Calculated properties

We ran PBEsol on HSE06 geometries on the hydrogen interstitial adjacent to a germanium vacancy in rutile germanium dioxide (charge -2, spin 1/2, about Cs symmetry, nucleus: Ge with 6 O at 1.76 to 1.97 Å, 1.91 Å from the atom with the most spin) (remark: the isotropic part lacks core polarization) and found that its isotropic ⁷³Ge hyperfine constant is 11.2 MHz and its b(⁷³Ge) (hyperfine tensor with A∥ = a + 2b) is 0.22 MHz.